compound, symmetry, case, theory, remark, result
monoclinic ScInN2, "C2/m, no. 12", -, DFT-PBEsol, -, reciprocal of the direction-averaged inverse hole effective mass 0.526 mₑ
rhombohedral NbRe3S4Te4, "R3m, no. 160", -, DFT-r2SCAN, -, cell volume per atom 22.4 A^3/atom
rhombohedral K4CdP2, "R-3m, no. 166", [11-20] axis strained uniaxially by +0.8%, SevenNet-l3i5 (machine-learned potential), -, strain energy 0.168 meV atom⁻¹; σ_uniaxial (tensile > 0) 0.182 GPa
rhombohedral Ag2Li2Ta3NbO12, "R3, no. 146", +1.6% biaxial strain parallel to (0001), PET-OMat-S (machine-learned potential), -, strain energy 3.564 meV atom⁻¹; direction-averaged in-plane stress σip (positive for tension) 2.913 GPa
rhombohedral Ta3MoS6, "R3, no. 146", -, PET-OMAD-S (machine-learned potential), -, Hill shear modulus 80.39 GPa; Young's modulus (Voigt–Reuss–Hill average) 203.9 GPa; C11 201.0 GPa; C12 93.34 GPa; C13 117.4 GPa; C33 292.2 GPa
InAl2BSb4, R3m, -, DFT (LDA), -, calculated density 5.142 g cm⁻³; ⟨dNN⟩ 2.518 Å; cell parameter a 4.217 Å; c-axis lattice parameter 41.93 Å; mean first-shell distance at the Sb site 2.577 Å
orthorhombic Ca2PtZn, "Amm2, no. 38", [010] axis strained uniaxially by +1.6%, DFT (LDA), -, average DOS within approximately ±0.2 eV of the Fermi level 0.561 states/eV per atom; average Fermi velocity 4.900 10⁵ m/s
trigonal TaSiGe2, "P3m1, no. 156", -, DFT-PBEsol, doubtful: it includes the strain energy of another functional's geometry, formation energy from the elements 0.66 eV atom⁻¹
cubic Li2NaPb, "Fm-3m, no. 225", -, DFT-PBEsol, -, bulk modulus B0 24 GPa
hexagonal boron monoarsenide, "P63/mmc, no. 194", [11-20] axis strained uniaxially by +3%, rev-vdW-DF2, -, strain energy 14.89 meV atom⁻¹; σ_uniaxial (tensile > 0) 8.526 GPa
inverse perovskite Ba3PbO, -, -, DFT (LDA), -, formation energy from the elements -1.69 eV atom⁻¹
MgZnO2, Cmmm, +0.8% biaxial strain in the (001) plane, PET-OMAD-S (machine-learned potential), -, cell volume per atom 12.5 A^3/atom